First-principles data

According to LAK on r²SCAN geometries, an O atom (bonded to 1 Ga and 2 Zn; 3.30 Å from the defect) at interstitial H (charge -1; as a hydroxyl; nearest metals Ga at 2.6 Å, Zn at 2.6 Å, Zn at 2.7 Å, In at 3.0 Å and Ga at 3.2 Å) in InGaZnO₄ (amorphous) (remark: such values missed their lab check; a learned potential made the glass; it may ionize in a larger cell; metals trap two of the electrons, and in HSE06 such forms are almost never as stable as charge +1; includes a lasting rearrangement of the glass) has a nuclear quadrupole coupling constant C_Q of ¹⁷O of -3.86 MHz.